Mo4Cr5 (space group I4/mmm), (110) surface, 18.9 Å film | PBEsol | density of states within about 0.2 eV of the Fermi level: 0.873 states/eV per atom
LiNaCO₃ (space group P6₃/mmc) | SevenNet-l3i5+D3(BJ) (machine-learned potential) | formation energy: -1.72 eV/atom
Li₂K₂SSe (space group P4mm), As_S defect, 1/4 substitution | r²SCAN+rVV10 | net spin moment of the cell: 1 μB | largest spin moment on one atom: 0.461 μB
WNi4 (space group C2/m), Pt substituting for Ni, 1 in 24 | MACE-MPA-0 (machine-learned potential) | substitution energy: -0.29 eV
B₈P₂As₂Bi₃Sb (space group Pm) | PBEsol+D3 (remark: doubtful: it includes the strain energy of another functional's geometry) | energy of mixing from B4PAsSb2 and B4PAsBi2 in the R3m structure: 1.210 meV/atom
In₂AgNaTe₄ (space group I4̄2m), (1 0 0) slab, 9.6 Å thick | r²SCAN+rVV10 | ionization potential: 4.87 eV
LiH₂N (space group C2/c) | rVV10 | calculated band gap: 2.38 eV
Lu₄SO₇ (space group Cm) | r2SCAN | elastic Debye temperature: 340.8 K